First-principles data

PBEsol predicts that Pb2CdSn2S5 (space group R-3m, rhombohedral) (-0.75% biaxial strain parallel to (0001)) has a total energy per atom referenced to zero strain of 0.737 meV atom⁻¹ and an avg. in-plane stress (+ = tension) of -0.660 GPa.